Computed values

Within r2SCAN, RbK₂ZnF₆ (rubidium potassium zinc fluoride) (P2₁/c) is found to have a calculated band gap of 0.00 eV.

Within HSE06, MgCeSbN (P4/nmm) is found to have a calculated band gap of 0.77 eV.

Within HSE06, H₂Te (P2₁/m) is found to have a calculated band gap of 0.00 eV.

MgLiRbPo₂ (I-4m2) was studied in r2SCAN+rVV10, where its calculated band gap equals 1.87 eV.

CaRuP₂O₈ (C2/m) was studied in HSE06, where its calculated band gap equals 2.45 eV.

Within HSE06, Li₁₂Mn₂O₉ (lithium manganese oxide) (P1) is found to have a calculated band gap of 2.57 eV.

Within r2SCAN, intermetallic Nb₅WMn₄ (P4/mmm) is found to have a calculated band gap of 0.00 eV.

C₁₆H₁₂Br₂F₂S₂ (P-1) was studied in HSE06, where its calculated band gap equals 3.96 eV.

Within r2SCAN+rVV10, C₅H₁₂Cl₂N₄OZn (P-1) is found to have a calculated band gap of 4.72 eV.

Within HSE06, ordered Cs₀.₇₅K₀.₂₅Se (Immm) is found to have a calculated band gap of 1.73 eV.

Within HSE06, Ba3Pd4As4 (C2/m) is found to have a calculated band gap of 0.00 eV.

Within HSE06, Y₈S₁₁ (yttrium sulfide) (Cmcm) is found to have a calculated band gap of 0.00 eV.

Within HSE06, C₁₄H₂₂Cl₄N₄ (P-1) is found to have a calculated band gap of 4.02 eV.

Within r2SCAN, YAg₂BiSe₄ (yttrium silver bismuth selenide) (P2/m) is found to have a calculated band gap of 0.66 eV.

Within HSE06, Rb2Mg3F8 (C2/m) is found to have a calculated band gap of 8.34 eV.

Within HSE06, Cs2RuO4 (Pnma) is found to have a calculated band gap of 2.70 eV.

Within HSE06, Al₅As₂PSe₃ (Pmm2) is found to have a calculated band gap of 1.95 eV.

Within HSE06, C12H14O4S3 (P-1) is found to have a calculated band gap of 3.39 eV.

Within r2SCAN, Ca3Er2UN6 (C2/m) (remark: 4f levels left out) is found to have a calculated band gap of 1.72 eV.

Within r2SCAN, Rb₂CaHgF₆ (rubidium calcium mercury fluoride) (Fm-3m) is found to have a calculated band gap of 3.96 eV.

Li₂PbMg₃O₆ (lithium lead magnesium oxide) (C2/m) was studied in HSE06, where its calculated band gap equals 3.54 eV.

Within HSE06, In2SnTe4 (P-42m) is found to have a calculated band gap of 0.40 eV.

LaNiGa (Pnma) was studied in r2SCAN, where its calculated band gap equals 0.00 eV.

C₉H₁₆DyNaO₉ (P-1) was studied in r2SCAN+rVV10 (remark: 4f levels left out), where its calculated band gap equals 5.20 eV.